r²SCAN+rVV10 gives Pt (110) [Fm$\bar{3}$m]/CuAlO$_{2}$ (01$\bar{1}$2) [R$\bar{3}$m] a shortest interatomic distance across the interface of 2.17 Å and an interface dipole of 1.08 eV.
r²SCAN+rVV10 gives Fm-3m Pt(111) on P-3m1 MgBr2(0001) a shortest interatomic distance across the interface of 3.16 Å and an interface dipole of 0.930 eV.
r²SCAN+rVV10 gives AlGaN$_{2}$ (010) [Pmc2$_{1}$] [wurtzite (10-10)]/ZnSiO$_{3}$ (100) [C2/c] a shortest interatomic distance across the interface of 1.92 Å.
r²SCAN+rVV10 gives Pd$_{5}$B$_{2}$ (11$\bar{1}$) [C2/c]/BaSnO$_{3}$ (110) [Pm$\bar{3}$m] a shortest interatomic distance across the interface of 1.31 Å and an interface dipole of 0.163 eV.